Simulation summary

1. BaSrIrBiO6 [P1]: r²SCAN magnetic moment per atom 0.20 μB per atom
2. Sc₃Ga₃Al₂N₈ [Cmm2, #35]: B1WC calculated width of the largest electronic gap close to EF 3.655 eV, calculated HOMO-LUMO gap 3.655 eV
3. NbTi₃O₈ [C2/m, #12], neutral O vacancy defect (site 2 of 3), 36-atom cell, chemical potentials of the pure elements: GGA-PBEsol energy of formation 5.25 eV
4. Rb2NiBr5 [I4mm], (100) surface, 7.4 Å film: r2SCAN+rVV10 highest spin moment of any atom 0.902 μB
5. MnNiSTe [R3m], neutral Te vacancy, 28-atom cell: PBEsol+DMFT maximum dynamically screened moment of a d shell in the paramagnetic state 4.035 μB, largest unscreened (instantaneous) d-shell local moment 4.134 μB
6. HfSnGeSiO₈ [Imm2, #44]: GGA-PBEsol formation energy from the elements -2.40 eV per atom
7. Ga₃AlPAs₃ (112̄0) [P3m1, #156], 4.0-Å-thick slab: HSE surface formation energy 0.54 J m-2
8. Y₆Ru₅Ag [Immm, #71]: r²SCAN formation energy from the elements -0.35 eV per atom
9. HfTaB₄ [P6/mmm, #191], substitutional vanadium on the Hf site, 1 of 4 replaced: LDA+SOC DOS within ~0.4 eV of EF 0.306 states/eV per atom, total magnetic moment per cell 0.004 μB, highest spin moment of any atom 0.003 μB
10. TaNbNi₂Si₂ [Pmn2₁, #31]: GGA-PBEsol bulk elastic modulus 230 GPa
11. Ta₄Ru₅Zn (110) [P4/mmm, #123], 4.5-Å-thick slab: r²SCAN surface formation energy 2.26 J m-2
12. MoSi₃C₄ [Pmm2, #25], neutral Si vacancy defect (site 2 of 2), periodic cell with 32 atoms: r2SCAN+SOC DOS within ~0.4 eV of EF 0.358 states/eV per atom
13. FePtAu₄ [C2/m, #12]: r²SCAN mean separation ⟨d⟩ between platinum and its 12 closest neighbors 2.829 angstrom, mean separation ⟨d⟩ between gold and its 12 closest neighbors 2.875 angstrom
14. RbKMnF6 [F-43m], (110) surface, 11.8 Å film: GGA-PBEsol magnetic moment per atom 0.33 μB per atom
15. Mg₃S₂Se [Cc, #9], neutral S vacancy defect (site 2 of 2), periodic cell with 48 atoms: BEEF-vdW calculated width of the largest electronic gap close to EF 2.266 eV, calculated HOMO-LUMO gap 2.266 eV
16. AlGa₃O₄ [C2, #5]: GGA-PBEsol me* 0.32 mₑ